## monolayer SnGeSSe adopting the SnS structure, with Ge and Se located above Sn and S, after relaxation of an initially polar structure
r²SCAN+rVV10 results
remark: not checked against measurements
Z_eff per metal atom over its polar displacement: 4.5 e